First-principles data

crystal; symmetry; case; method; result
BaAl2ZrO6; P4/mmm; -; r2SCAN; "a-axis lattice constant 3.746 Å; c-axis lattice parameter 7.466 Å; mass density 6.001 g/cm³; mean nearest-neighbor separation 1.998 Å"
Fe₂PdPt; No. 123; biaxially strained by -2% in the (100) plane; optB86b-vdW; "DOS within ~0.2 eV of EF 0.648 states/eV per atom; mean carrier speed at the Fermi energy 4.066 10⁵ m/s; spin polarization near the Fermi level -50.85 %; largest on-site spin moment 2.842 μB; strain energy 9.942 meV/atom; average in-plane stress (tensile positive) -6.090 GPa"
FeNb₂O₈Y; No. 13; -; PBE+U; largest on-site spin moment 4.320 μB
Al₂CuRu; No. 123; -; PBEsol; "DOS within ~0.2 eV of EF 0.302 states/eV per atom; mean carrier speed at the Fermi energy 6.543 10⁵ m/s; VRH shear modulus G 91.43 GPa; aggregate Young's modulus Y (VRH) 232.2 GPa; elastic constant C11 260.2 GPa; elastic constant C12 126.0 GPa"